Simulation summary

At the r2SCAN+U level, Mg24ZnNi7O32 (space group Pm-3m, No. 221) shows a volume of 9 Å³/atom.
According to r2SCAN+U, Cu16Cd7PdO32 (space group I-4, No. 82) has a volume of 11 Å³/atom.
According to r2SCAN, Ca16CuSi7O32 (space group P1, No. 1) has a volume of 12 Å³/atom.
At the r2SCAN level, Sc3AlTiGe3O14 (space group Cm, No. 8) (non-spin-polarized) shows a volume of 10 Å³/atom.
At the r2SCAN+rVV10 level, ordered Ga0.25Al0.75N (space group Pm, No. 6) shows a volume of 11 Å³/atom.
According to r2SCAN, ScWB4 (space group Immm, No. 71) has a volume of 9 Å³/atom.
According to r2SCAN, Fe5Ge (space group P-3m1) has a volume of 12 Å³/atom.
According to r2SCANh, MgGa2SiAs4 (space group I-42m, No. 121) has a volume of 23 Å³/atom.